Simulation summary

When Y$_4$Pd$_3$Zn in Pmm2 is calculated with r2SCAN (remark: metallic, and in good metals electrons carry most of the heat), the bulk over shear modulus is 3.32, the longitudinal sound speed is 4.09 km/s, the transverse sound speed is 1.90 km/s, the mean sound speed is 2.14 km/s, the Debye temperature is 225 K and the minimum lattice thermal conductivity is 0.55 W/(m K).

When EuPS$_3$ in P2$_1$/c is calculated with r2SCAN, the distance to the next valence band of its spin is 0.00 eV and the distance to the valence top of the other spin is 2.50 eV.